crystal  system  functional  remark  reaction energy ΔE for taking up the ligand [eV]
amorphous Al₂O₃ with 7.2×10¹⁴ F atoms/cm²  reaction AlH* + F* + SiH4(g) → AlH2* + SiH3F(g) at a top Al atom (originally bonded to 2 O and 2 F), 1.11 nm² cell  r²SCAN+rVV10  not checked against measurements; a state may be metastable; one patch of a glass that a learned potential made; the surface is metastable, as it has a lower form  1.07
fluorinated (1̄11)-oriented slab of monoclinic HfO₂ with 18.3 × 10¹⁴ fluorine atoms per cm²  reaction Hf* + F* + H(Me2amd)(g) → Hf(Me2amd)* + HF(g) (Me2amd = N,N'-dimethylacetamidinate) at a top Hf atom (originally bonded to already come out onto the surface, 6.3 Å from its site, and has 6 F), in a rebuilt form of the surface, 1.31 nm² cell  ωB97M-V//r²SCAN+rVV10  not checked against measurements; the surface has many rebuilt forms, and lower ones may exist; the surface is metastable, as it has a lower form  -0.02
α-AlF₃(011̄2) with a single AlF₃ ad-unit  reaction Al* + F* + Ga(NMe2)3(g) → Al(NMe2)* + GaF(NMe2)2(g) at the added Al atom (originally bonded to 5 F), 1.92 nm² cell  RPBE//r²SCAN+rVV10  not checked against measurements  0.02
β-ZrF4(100)  reaction Zr(CH3)* + F* + CH4(g) → Zr(CH3)2* + HF(g) at a top Zr atom (originally bonded to 6 F), 1.54 nm² cell  RPBE//r²SCAN+rVV10  not checked against measurements  2.66
(100) HfF₄ surface  reaction Hf(CH3COO)* + F* + CH3COOH(g) → Hf(CH3COO)2* + HF(g) at a top Hf atom (originally bonded to 6 F), 1.52 nm² cell  RPBE//r²SCAN+rVV10  not checked against measurements  0.44
fluorinated β-Ga₂O₃ (010) surface with an F coverage of 11.6 nm⁻²  reaction GaBr* + F* + SiBr4(g) → GaBr2* + SiFBr3(g) at a top Ga atom (originally bonded to 3 F and 2 O), 1.37 nm² cell  RPBE//r²SCAN+rVV10  not checked against measurements; a state may be metastable; the surface is metastable, as it has a lower form  -0.34